Relaxed structures from a DFT study of interstitial O near the interface of SiO2 on the polar faces of Al0.25Ga0.75N

They can include metastable forms and reference structures, such as a clean host or a free molecule. Learned potentials proposed many of the starting structures, and made any amorphous part.

A periodic cell (Al40Ga118H12N150O147Si66, charge -2), relaxed in HSE06:
533
Lattice="11.0371 11.4701 0 -11.9201 11.4701 0 0.8757 -0.6175 24.9292" pbc="T T T"
N 2.199 8.682 0.056
N 4.684 11.122 0.435
N -2.987 7.174 0.519
N -9.16 8.832 0.465
N -3.402 18.653 0.481
N 5.415 7.942 0.641
N -6.837 11.064 0.62
N -2.064 4.152 0.686
N 3.317 5.72 0.695
N 0.141 6.45 0.664
N -6.055 7.927 0.721
Ga 3.969 9.332 0.677
N -2.5 15.618 0.696
N -5.667 16.372 0.743
N 2.865 17.163 0.735
N -0.261 17.903 0.726
N 7.805 10.326 0.831
N 1.455 11.841 0.82
N 5.801 16.342 0.759
N -1.08 1.134 0.945
N 1.056 3.403 0.856
N -0.632 9.565 0.905
N -3.661 10.314 0.886
N -10.01 11.893 0.883
N -4.676 13.374 0.888
N 6.807 13.369 0.867
N 0.609 14.841 0.866
N -1.136 21.034 0.864
N -1.533 12.586 0.95
N 3.695 14.106 0.962
N -7.766 14.17 0.965
Ga 1.923 7.043 1.157
Ga -7.371 9.301 1.243
Ga -3.873 16.876 1.248
Ga -1.601 19.181 1.243
Ga -0.309 4.716 1.329
Ga -3.442 5.395 1.263
Ga -1.158 7.735 1.257
Ga -4.246 8.508 1.34
Ga 7.205 8.521 1.3
Al -10.399 10.069 1.294
Ga 6.352 11.544 1.326
Ga 3.307 12.224 1.334
Ga -8.148 12.328 1.34
Ga 1.501 18.491 1.281
Ga -2.447 2.394 1.415
Ga 2.811 3.994 1.431
Al 5.027 6.197 1.369
Al 1.241 10.005 1.401
Al 9.507 10.856 1.444
Ga -5.098 11.552 1.375
Ga -2.882 13.85 1.425
Ga 2.368 15.403 1.434
Ga -0.743 16.149 1.353
Al 4.589 17.627 1.392
Al 0.617 1.667 1.469
Al -1.934 10.831 1.476
Al 0.186 13.081 1.453
Ga -5.991 14.649 1.508
Ga 5.464 14.611 1.503
O 2.915 9.762 2.097
N 2.011 7.072 3.175
N -1.204 7.723 3.236
N -7.352 9.233 3.24
N -10.347 9.994 3.212
N -3.853 16.918 3.24
N -1.598 19.193 3.218
N 0.655 1.665 3.331
N -0.274 4.726 3.279
N -3.427 5.445 3.25
N 5.055 6.223 3.278
N -4.308 8.481 3.283
N 7.227 8.473 3.251
N -2.063 10.803 3.344
N 9.472 10.802 3.316
N -5.141 11.563 3.32
N 6.371 11.576 3.28
N -8.173 12.343 3.305
N 3.298 12.33 3.313
N 0.202 13.121 3.323
N -0.726 16.162 3.296
N 4.586 17.686 3.291
N 1.561 18.487 3.265
N -2.468 2.423 3.356
N 2.836 4.034 3.364
N 0.945 10.037 3.355
N -2.925 13.876 3.366
N -5.987 14.674 3.418
N 5.486 14.672 3.416
N 2.388 15.468 3.368
Al 2.475 8.901 3.685
Ga -1.126 1.135 3.93
Ga 1.057 3.471 3.944
Ga -2.045 4.232 3.926
Al 3.282 5.813 3.892
Ga 0.224 6.536 3.865
Ga -2.946 7.215 3.91
Al -6.037 7.986 3.879
Al -9.071 8.762 3.892
Ga -0.745 9.508 3.942
Ga -3.819 10.278 3.937
Ga 7.679 10.276 3.911
Ga -6.892 11.031 3.933
Ga -9.948 11.814 3.882
Ga 1.503 11.789 3.917
Ga -1.571 12.587 3.941
Ga 0.611 14.897 3.95
Ga -2.502 15.676 3.932
Al -5.569 16.439 3.922
Al 5.901 16.438 3.926
Al 2.845 17.214 3.914
Ga -0.24 17.946 3.878
Ga -3.35 18.684 3.89
Ga -1.109 20.978 3.864
Al 5.56 7.928 3.982
N 4.306 9.217 4.003
Ga 4.625 11.076 3.956
Ga -4.688 13.343 3.978
Ga 6.803 13.355 3.963
Ga 3.696 14.118 3.958
Ga -7.78 14.153 3.956
N 3.263 5.777 5.808
N -6.04 8.027 5.789
N -9.954 11.821 5.825
N -5.547 16.412 5.817
N 5.914 16.442 5.822
N 2.823 17.229 5.817
N -3.325 18.702 5.843
N 1.991 20.213 5.818
N -1.107 20.987 5.814
N 1.025 3.46 5.878
N -1.997 4.23 5.876
N 0.221 6.461 5.853
N -2.932 7.243 5.866
N 5.562 7.917 5.918
N 2.372 8.74 5.86
Al 4.186 9.235 5.877
N -0.721 9.511 5.884
N -3.845 10.308 5.895
N 7.662 10.311 5.872
N -6.863 11.014 5.897
N 1.52 11.824 5.864
N -1.575 12.581 5.881
N 9.914 12.593 5.868
N -4.7 13.3 5.913
N 6.796 13.324 5.899
N -7.783 14.133 5.897
N 3.7 14.133 5.899
N 0.582 14.911 5.885
N -2.444 15.68 5.88
N -0.209 17.916 5.852
N 4.651 11.086 5.983
Al 1.961 7.018 6.434
Ga 9.467 10.789 6.442
Ga 8.576 13.888 6.45
Al 1.524 18.454 6.424
Ga 0.653 1.643 6.467
Ga 2.805 3.988 6.46
Al -0.257 4.719 6.462
Ga -3.369 5.464 6.524
Ga 5.05 6.194 6.535
Ga -1.145 7.738 6.489
Ga -4.276 8.504 6.506
Ga 7.269 8.498 6.524
Al -7.307 9.257 6.455
Ga 1.079 10.023 6.463
Ga -2.035 10.784 6.481
Al -5.133 11.554 6.494
Al 6.374 11.575 6.5
Ga -8.198 12.325 6.483
Ga 3.273 12.323 6.509
Ga 0.203 13.088 6.495
Ga -2.907 13.863 6.462
Ga -5.989 14.646 6.491
Ga 5.484 14.654 6.49
Ga 2.366 15.43 6.456
Al -0.702 16.162 6.454
Ga -3.805 16.931 6.519
Ga 4.601 17.716 6.501
Ga -1.561 19.207 6.452
Ga 0.651 21.514 6.451
N -0.701 16.135 8.339
N 1.53 18.437 8.328
N 0.693 1.593 8.412
N 2.837 3.933 8.402
N -0.254 4.681 8.356
N 1.97 6.966 8.351
N -1.166 7.762 8.439
N -7.266 9.234 8.369
N -10.364 10.107 8.417
N 1.091 10.099 8.447
N -2.019 10.771 8.414
N 9.491 10.777 8.387
N -5.135 11.574 8.389
N 6.406 11.603 8.385
N -8.221 12.363 8.439
N 0.237 13.045 8.441
N -2.914 13.852 8.383
N 8.578 13.879 8.37
N -6.02 14.684 8.447
N 5.458 14.699 8.448
N 2.397 15.398 8.392
N -1.578 19.235 8.399
N -3.412 5.443 8.48
N -6.383 6.248 8.495
N 5.102 6.188 8.504
N -4.314 8.479 8.471
N 7.252 8.481 8.465
N 3.247 12.376 8.457
N -3.846 16.913 8.479
Ga 2.381 8.765 8.946
N 4.248 9.23 8.864
Ga 9.911 12.6 8.94
Al -7.777 14.157 8.938
Al 3.702 14.155 8.945
Ga -0.273 17.922 8.937
Ga 1.978 20.237 8.913
Ga -2.02 4.179 9.031
Ga 0.172 6.473 8.979
Ga -3.794 10.279 9.009
Ga 7.705 10.288 9.005
Ga -6.893 11.047 9.024
Ga 4.631 11.12 8.975
Ga -1.579 12.571 8.989
Ga -4.681 13.372 9.021
Ga 6.818 13.401 9.035
Ga 0.625 14.854 9.04
Ga -2.467 15.628 9.016
Ga 2.874 17.155 9.025
Ga -1.086 21.002 9.044
Ga 1.064 3.4 9.058
Ga 3.304 5.7 9.062
Ga -2.93 7.239 9.114
Al 5.568 7.923 9.091
Ga -0.665 9.54 9.104
Al 1.542 11.827 9.093
Al -9.934 11.854 9.053
Al -5.559 16.396 9.15
Al 5.91 16.423 9.138
Ga -3.325 18.699 9.117
Al -6.022 8.007 9.152
N 9.892 12.616 10.842
N -7.809 14.204 10.774
N 3.67 14.199 10.776
N -2.008 4.114 10.946
N 0.217 6.503 10.906
Al 4.2 9.266 10.897
N -3.765 10.289 10.926
N 7.749 10.299 10.93
N -1.594 12.588 10.892
N -2.451 15.568 10.927
N -0.234 17.945 10.863
N 1.952 20.165 10.851
N 1.012 3.303 11.018
N 3.242 5.737 11.041
N 2.414 8.716 10.969
N -6.929 11.028 11.01
N 4.62 11.09 10.993
N -9.906 11.87 11.015
N 1.577 11.851 11.037
N -4.643 13.377 10.97
N 6.856 13.405 10.983
N 0.583 14.781 10.983
N 2.8 17.197 11.004
N -1.037 21.041 11.045
N -2.922 7.24 11.052
N 5.544 7.964 11.052
N -6.108 8.081 11.146
N -0.627 9.579 11.084
N -5.566 16.38 11.113
N 5.893 16.406 11.102
N -3.294 18.701 11.056
Al 1.48 18.426 11.158
Al 1.934 6.992 11.276
Ga 9.506 10.842 11.389
Ga -0.247 4.694 11.548
Ga -2.014 10.823 11.529
Ga -5.103 11.578 11.508
Ga 6.405 11.6 11.549
Ga -8.092 12.481 11.502
Ga 3.388 12.456 11.502
Al -2.876 13.835 11.55
Ga -0.688 16.134 11.521
Al 0.554 1.522 11.596
Al -7.502 9.338 11.646
Ga -10.264 10.058 11.573
Al 0.143 13.009 11.569
Al 8.615 13.845 11.568
Ga -6.073 14.543 11.571
Ga 5.399 14.55 11.57
Ga 2.341 15.36 11.637
Ga 2.78 3.904 11.652
Ga -3.298 5.41 11.66
Ga -1.116 7.757 11.748
Ga -4.231 8.54 11.687
Ga 7.307 8.529 11.693
Ga -3.722 16.869 11.65
Ga -1.518 19.202 11.739
Ga 5.025 6.221 11.812
Ga 1.19 10.044 11.751
Ga 4.554 17.688 11.8
O -6.871 13.448 13.026
O 4.615 13.464 13.019
O 0.146 0.765 13.146
O -8.771 9.74 13.11
H 2.823 3.786 13.176
O -0.215 12.503 13.199
O 8.892 13.532 13.246
O -2.642 13.612 13.249
H 2.384 15.298 13.162
O -0.133 5.167 13.292
H -0.994 7.834 13.274
O -4.992 11.408 13.281
O 6.53 11.435 13.313
O -0.551 16.593 13.265
H -1.264 19.345 13.251
O -2.827 5.227 13.392
O -3.239 16.712 13.376
O -3.955 8.931 13.459
O 7.527 8.918 13.457
O 1.712 9.759 13.477
O 4.952 6.107 13.643
O 4.501 17.544 13.635
O -2.396 11.057 13.718
Si -1.639 12.574 13.95
Si -3.973 10.43 14.023
Si 9.811 12.459 14.018
Si 7.423 10.382 14.114
O 8.99 11.014 14.083
Si -1.443 5.258 14.206
Si -1.855 16.69 14.185
O 3.182 7.767 14.546
Si -6.754 13.749 14.633
Si 4.703 13.738 14.628
Si -8.471 9.281 14.688
Si 2.645 9.299 14.687
O 3.983 10.232 14.732
O 2.778 19.163 14.669
O -5.57 14.877 14.762
O 5.861 14.893 14.779
Si 4.063 6.457 14.94
O -7.065 10.009 14.931
Si 3.646 17.82 14.969
O -8.217 14.225 15.131
O 3.221 14.176 15.115
O -1.351 4.028 15.245
O 2.961 5.284 15.235
O -1.481 6.573 15.192
O -1.803 15.468 15.235
O 2.501 16.688 15.218
O -1.846 18.007 15.164
O -0.788 1.488 15.49
O 6.594 10.298 15.525
O -4.547 10.517 15.546
O -6.371 12.482 15.547
O 5.099 12.479 15.537
O -1.346 12.926 15.501
O 1.134 3.302 15.692
Si 5.083 10.875 15.737
O 0.657 14.702 15.709
Si 2.671 3.801 15.81
O -9.583 9.598 15.819
Si -6.098 10.924 15.845
Si 2.194 15.209 15.803
O -3.816 5.594 15.9
O -4.217 17.075 15.86
Si -0.424 2.984 16.013
Si -0.906 14.412 16.025
O 1.836 9.391 16.075
Si 6.612 15.544 16.064
Si -4.857 15.571 16.05
Si -2.624 6.664 16.311
O 4.95 6.662 16.336
Si -3.014 18.137 16.252
O -6.506 6.544 16.354
O 8.616 8.266 16.455
O -2.97 8.245 16.592
O -1.006 21.118 16.576
O -0.708 9.635 16.672
O 7.657 14.493 16.699
O -3.861 14.509 16.754
O -6.073 15.8 17.096
Si 0.505 20.881 17.136
O 4.572 10.536 17.233
O 5.435 15.711 17.168
Si 0.783 9.326 17.266
Si 9.457 9.402 17.258
O -6.549 10.577 17.35
O 2.964 3.802 17.377
Si -2.138 9.388 17.401
O 2.506 15.255 17.365
O 8.581 10.748 17.485
O -0.903 3.055 17.576
Si 5.503 5.815 17.64
O -1.37 14.52 17.587
O -3.004 10.734 17.689
Si 5.08 17.202 17.683
O -2.528 17.656 17.721
O -2.096 6.151 17.755
O 0.622 19.418 17.871
Si -2.467 2.954 18.042
O 0.807 7.853 17.975
Si -2.926 14.446 18.084
O -10.118 10.55 18.233
O 1.202 10.496 18.32
O -4.635 6.249 18.514
O 6.847 6.302 18.47
O 4.322 5.646 18.725
Si 2.615 16.057 18.737
O 3.883 17.069 18.75
Si 3.078 4.602 18.75
Si 4.789 10.969 18.772
Si 7.925 11.475 18.802
O 8.331 13.026 18.79
O -2.07 20.413 18.765
Si -3.124 5.742 18.936
O -1.698 8.943 18.9
Si -6.604 11.028 18.898
O 6.348 11.32 18.903
O -3.123 13.072 18.89
O 1.314 17.001 18.931
Si -3.565 17.268 18.902
O 1.743 5.483 18.983
Si -3.535 11.524 19.019
O -7.513 12.365 19.043
O -2.966 4.129 19.057
O 3.947 12.33 19.075
O -3.411 15.656 19.064
Si 0.9 18.536 19.23
Si 1.249 6.995 19.285
O -5.105 11.44 19.262
O 4.38 9.69 19.703
O 3.341 3.412 19.803
O -7.127 9.755 19.771
Si -10.313 11.083 19.767
Si 1.131 11.072 19.833
O 2.831 14.864 19.788
O 2.509 7.788 19.894
O 2.075 1.14 20.017
O 1.583 12.613 20.014
O 2.142 19.244 19.976
Si 9.865 9.865 20.105
O 8.532 10.756 20.126
Si -8.366 13.306 20.067
Si 3.07 13.291 20.062
O 11.091 10.91 20.15
O -0.395 18.405 20.213
O -2.656 6.451 20.301
O 0.005 6.805 20.316
Si -1.617 9.837 20.257
O -2.897 10.805 20.322
O -3.066 17.985 20.256
O -0.374 10.854 20.35
Si 3.2 9.05 20.619
Si -8.278 9.08 20.699
O -9.46 10.18 20.797
O 2.108 10.224 20.779
Si -1.78 18.625 21.009
Si -1.381 7.08 21.085
O -1.543 8.669 21.347
O -1.967 20.218 21.25
O -7.536 13.321 21.448
O 3.891 13.367 21.445
O 5.396 11.249 21.998
O 3.549 8.536 22.115
O -6.151 11.173 22.123
O -7.866 8.623 22.204
Si 4.787 12.623 22.544
O -1.804 17.962 22.517
O -1.461 6.417 22.583
Si -6.646 12.619 22.582
O 1.302 7.332 23.021
O -5.363 8.632 23.201
O 6.099 8.658 23.2
O 4.923 15.685 23.225
O -0.007 4.263 23.269
O 2.749 4.8 23.329
O -5.405 13.359 23.321
O 5.967 13.404 23.346
O -6.625 15.491 23.291
O -0.455 15.779 23.296
O 1.123 18.788 23.285
O -1.248 1.896 23.395
O -2.71 4.05 23.394
O -4.099 6.247 23.44
O 4.835 6.491 23.404
Si 2.495 8.354 23.362
Ga 6.119 10.446 23.428
O -1.686 13.381 23.396
O -3.134 15.542 23.394
O 2.324 16.172 23.355
O -4.449 17.722 23.351
O 1.578 0.869 23.517
O 1.939 9.894 23.49
O 7.875 10.905 23.472
O 1.112 12.38 23.534
Ga 1.141 5.614 23.626
O -2.774 8.326 23.616
O 8.745 8.332 23.561
O -1.132 10.332 23.644
Ga -5.443 10.373 23.564
O -3.701 10.892 23.62
O 4.221 18.088 23.58
Si 2.288 19.839 23.563
Si -2.55 6.744 23.727
O -9.393 9.873 23.691
O 10.416 10.316 23.661
O 3.675 12.088 23.654
O -7.774 12.177 23.739
Ga -4.899 15.145 23.727
Ga 6.567 15.162 23.737
Ga 0.767 17.039 23.703
Si -2.914 18.222 23.669
Si -1.266 3.444 23.799
Si 4.226 5.054 23.826
Si 6.215 7.211 23.78
Si -1.699 14.922 23.81
Ga -0.163 0.581 23.898
Si -5.339 7.233 23.88
Ga -0.621 12.044 23.902
Si 3.772 16.541 23.867
Si 8.925 9.851 23.997
Si 2.268 11.383 23.999
Si -2.593 9.846 24.052
Si -9.16 11.428 24.056
H 1.959 2.765 24.763
H 0.223 9.052 24.816
H -3.833 12.717 24.794
H 7.658 12.737 24.773
H 1.511 14.191 24.772
H -0.316 20.521 24.774
H 4.655 13.5 24.877
H -6.827 13.592 24.881
